| formula | space group | method | result |
|---|---|---|---|
| CaGa₂Bi | P4/mmm | r2SCAN | electric field gradient Vzz at Ca 0.08 ×10²¹ V/m²; electric field gradient asymmetry η at the calcium nucleus 0.00; magnitude of e²qQ/h at the Ca site 0.078 MHz; Ca NQR frequency ν_NQR (highest line) 0.017 MHz; electric field gradient Vzz at Ga 3.51 ×10²¹ V/m²; electric field gradient asymmetry η at the gallium nucleus 0.77 |
| Pt₂RhGe | P4/mmm | r2SCAN | electric field gradient Vzz at Rh -6.73 ×10²¹ V/m²; electric field gradient asymmetry η at the rhodium nucleus 0.00; electric field gradient Vzz at Ge 2.97 ×10²¹ V/m²; electric field gradient asymmetry η at the germanium nucleus 0.00; magnitude of e²qQ/h at the Ge site 14.1 MHz; Ge NQR frequency ν_NQR (highest line) 2.35 MHz |
| FrNiPdF5 | Imma | r2SCAN+U | electric field gradient Vzz at Fr 17.4 ×10²¹ V/m²; electric field gradient asymmetry η at the francium nucleus 0.15; electric field gradient Vzz at Ni -1.74 ×10²¹ V/m²; electric field gradient asymmetry η at the nickel nucleus 0.34; magnitude of e²qQ/h at the Ni site 6.81 MHz; Ni NQR frequency ν_NQR (highest line) 3.47 MHz |
| Y₄AlS₃ | Cmmm | r2SCAN | electric field gradient Vzz at Al 2.90 ×10²¹ V/m²; electric field gradient asymmetry η at the aluminum nucleus 0.14; magnitude of e²qQ/h at the Al site 10.3 MHz; Al NQR frequency ν_NQR (highest line) 3.08 MHz |